Computed values

compound & space group & system & method & result & observed \\
\hline
tetragonal GaMn₃ & - & [001] axis strained uniaxially by +1% & r2SCAN & density of electronic states g(E) within roughly 0.2 eV on either side of the Fermi level 0.529 states/eV per atom; ⟨vF⟩ 3.360 10⁵ m/s; spin polarisation of the electronic states near the Fermi level -67.25 %; largest on-site spin moment 3.798 Bohr magnetons; elastic strain energy 0.459 meV/atom; uniaxial stress (+ tensile, − compressive) 1.216 GPa & unstrained GaMn3 (D0_22, I4/mmm): ordered moment = 3.29 μB (for Mn, 2b site, total magnitude, tilted 21 deg from c-axis, neutron diffraction) \\
Ni₈Nb & I4/mmm, tetragonal & - & MACE-MPA-0 (machine-learned potential) & bulk modulus 210 GPa & - \\
CdSn₅Se₆ & C2/m, monoclinic & using the Sn₅GeSe₆ cell parameters & HSE06 & calculated Eg^dir 0.345 eV & - \\
AlSb & F4̄3m, cubic & +2% biaxial strain parallel to (111) & GLLB-SC & calculated band gap 1.7 eV & unstrained AlSb (F-43m): band gap = 1.58 eV (indirect) \\